Calculated properties

With DFT-r2SCAN, we obtain for Ag substituting for Al at the Σ3 (112)[1-10] symmetric tilt grain boundary in CsCl-type RhAl (substituting on the most open Al site, one solute atom per 0.87 nm²) (remark: not checked against measurements) a solute segregation energy, referenced to a substitutional site in bulk RhAl (negative values favour segregation) of 0.03 eV.